Computed values

crystal, symmetry, system, theory, result
Nb3N2, R-3c, -, HSE12s, density of states N(E) averaged over approximately E_F ± 0.4 eV 0.368 states/eV per atom
Rh5NiIn6, P2/m, "(001)-oriented surface, slab thickness = 6.8 Å", HSE06 hybrid DFT, theoretical electronic band gap 0.00 eV